DFT results

[rev-vdW-DF2] α-cristobalite SiO2(101) surface with 4.9 single silanol groups per nm², band of the antisymmetric deformation of CH3 bonded to O (4 modes per cell) at the reacting site after the step O-Hf(OMe)3* → O-HfH(OMe)2* + H2C=O (earlier: Hf(OMe)4 monomer binds at O-H and loses OMe as MeOH), 1.6 nm² surface cell (remark: not checked against measurements; the product may have lower forms): infrared intensity per cell for polarization perpendicular to the surface = 9.5 km/mol
[r2SCAN+rVV10] a-InGaZnO4 with 6.9 surface OH sites per nm², band of the rock of CH3 bonded to C (mixed with the rock of CH2 bonded to C and N; the higher in wavenumber of 2 such; one mode per cell) at the reacting site before the step O-H* + O-SiH2(NEt2)* → (O)2SiH2* + HNEt2 (earlier: SiH2(NEt2)2 binds at O-H and loses NEt2 as HNEt2), 1.2 nm² surface cell (remark: not checked against measurements; one small patch, and a learned potential made the glass): infrared intensity per cell for polarization perpendicular to the surface = 4.0 km/mol
[PBEsol] hydroxylated (-111) surface of monoclinic HfO2 with 2.3 terminal OH/nm² and 2.3 bridging OH/nm², band of the rock of CH3 bonded to C (mixed with the twist of CH2 bonded to Al and C; wag of CH2 bonded to Al and C; the lower in wavenumber of 2 such; 4 modes per cell) at the reacting site after the step O-H* + AlEt3 → O-AlEt2* + C2H6, 1.3 nm² surface cell (remark: not checked against measurements; the product may have lower forms; rough, from few k-points): IR band intensity per simulation cell (sum over both field directions parallel to the surface) = 130 km/mol
[PBEsol] clean Ir(111) surface, band of the rock of CH3 bonded to Si (mixed with the antisymmetric Si-C stretch of CH3 bonded to Si; the 2nd highest in wavenumber of 3 such; 2 modes per cell) at the reacting site after the step SiMe3* → SiMe2* + Me* (earlier: SiMe3(NMe2) dissociates at its bond to NMe2), 1.0 nm² surface cell (remark: not checked against measurements; the product may have lower forms): infrared intensity per cell for polarization perpendicular to the surface = 0.1 km/mol
[PBEsol] fluorinated β-Ga2O3(010), with 2.9 terminal F and 8.7 bridging F per nm², band of the antisymmetric Ga-F stretch of F bonded to two Ga (4 modes per cell), 1.4 nm² surface cell (remark: not checked against measurements): infrared intensity per cell for polarization perpendicular to the surface = 54 km/mol
[PBEsol] (0001)-oriented β-Si3N4 with 6.0 NH2 and 6.0 NH surface species per nm², band of the rock of NH2 bonded to Si (the 2nd highest in wavenumber of 3 such; one mode per cell) at the reacting site after the step N-H* + Hf(NMe2)4 → N-Hf(NMe2)3* + HNMe2, 1.5 nm² surface cell (remark: not checked against measurements; the product may have lower forms; rough, from few k-points): IR band intensity per simulation cell (sum over both field directions parallel to the surface) = 96 km/mol
[rev-vdW-DF2] hydrogen-terminated silicon (100)-(2×1) with one hydrogen atom at each end of every dimer, band of the antisymmetric C-H stretch of CH3 bonded to N (mixed with the antisymmetric C-H stretch of CH3 bonded to C; the higher in wavenumber of 2 such; 2 modes per cell) at the reacting site after the step Si-H* + Mo(NtBu)2(NMe2)2 → Si-Mo(NtBu)2(NMe2)* + HNMe2, 1.2 nm² surface cell (remark: not checked against measurements; the product may have lower forms): infrared intensity per cell for polarization perpendicular to the surface = 2.2 km/mol
[PBEsol] p(2×2)-O on Ru(0001) at a quarter monolayer in hcp hollows, band of the umbrella of CH3 bonded to Ru (one mode per cell) at the reacting site after the step InMe3 → InMe2* + Me*, 1.0 nm² surface cell (remark: not checked against measurements; another conformer than in r2SCAN+rVV10; the product may have lower forms): infrared intensity per cell for polarization perpendicular to the surface = 3.8 km/mol
[PBEsol] hydroxylated α-Al2O3(0001) surface with 15.3 bridging OH groups per nm², band of the O-H stretch of hydrogen-bonded OH bonded to two Al (one mode per cell) at the reacting site after the step O-H* + RuCp2 → O-Ru(C5H5)* + CpH, 1.4 nm² surface cell (remark: not checked against measurements; the product may have lower forms): infrared intensity per cell for polarization perpendicular to the surface = 0.5 km/mol
[PBEsol] bare Ge(001) slab with the (2×1) reconstruction, band of the Si-C stretch of CH3 bonded to Si (mixed with the wag of SiH2 bonded to C and Ge; one mode per cell) at the reacting site after the step SiH3CH3(g) → SiH2CH3* + H* (at the two atoms of one dimer (bare Ge and bare Ge)), 2.6 nm² surface cell (remark: not checked against measurements; the product may have lower forms): infrared intensity per cell for polarization perpendicular to the surface = 9.8 km/mol
[r2SCAN+rVV10] (110) face of zinc-blende ZnS covered with one H2S per outermost zinc atom, with one in three molecules dissociated into SH and H, band of the wag of SH2 bonded to Zn (the lower in wavenumber of 2 such; one mode per cell) at the reacting site before the step S-H* + MoO2Cl2 → S-MoO2Cl* + HCl, 1.2 nm² surface cell (remark: not checked against measurements): infrared intensity per cell for polarization perpendicular to the surface = 1.2 km/mol
[rev-vdW-DF2] clean Mo(110) surface, band of the bend of NH bonded to three Mo (2 modes per cell) at the reacting site after the step NH2* → NH* + H* (earlier: NH2 is adsorbed alone), 1.1 nm² surface cell (remark: not checked against measurements; the product may have lower forms): infrared intensity per cell for polarization perpendicular to the surface = 0.3 km/mol
[PBEsol] clean Al(111) surface, band of the Mo-F stretch of F bonded to Al and Mo (the 2nd highest in wavenumber of 3 such; one mode per cell) at the reacting site after the step MoF6 → MoF5* + F*, 1.1 nm² surface cell (remark: not checked against measurements; the product may have lower forms): infrared intensity per cell for polarization perpendicular to the surface = 0.1 km/mol
[PBEsol] bare Cu(111), band of the bend of CH bonded to two C and Cu (mixed with the C-C stretch of CH bonded to two C and Cu; the 4th highest in wavenumber of 8 such; 2 modes per cell) at the reacting site after the step RuCp2 → Ru(C5H5)* + C5H5*, 0.9 nm² cell (remark: not checked against measurements; the product may have lower forms): infrared intensity per cell for polarization perpendicular to the surface = 0.1 km/mol
[rev-vdW-DF2] bare Rh(111), band of the bend of CH bonded to two C and Rh (the 2nd highest in wavenumber of 6 such; one mode per cell) at the reacting site after the step RuCp2 → Ru(C5H5)* + C5H5*, 1.0 nm² cell (remark: not checked against measurements; the product may have lower forms): infrared intensity per cell for polarization perpendicular to the surface = 0.0 km/mol
[rev-vdW-DF2] hydroxylated anatase TiO2(001), with 4.7 terminal OH per nm², band of the O-H stretch of hydrogen-bonded OH bonded to Ti (the lower in wavenumber of 2 such; 2 modes per cell), 1.3 nm² cell (remark: not checked against measurements; the real surface's full reconstruction is left out): infrared intensity per cell for polarization perpendicular to the surface = 32 km/mol
[PBEsol] GaAs(110) (bare), band of the rock of CH3 bonded to Si (mixed with the antisymmetric Si-C stretch of CH3 bonded to Si; the 3rd highest in wavenumber of 3 such; 3 modes per cell) at the reacting site after the step SiMe3(NMe2) → SiMe3* + NMe2*, 1.4 nm² surface cell (remark: not checked against measurements; the product may have lower forms; rough, from few k-points): IR band intensity per simulation cell (sum over both field directions parallel to the surface) = 22 km/mol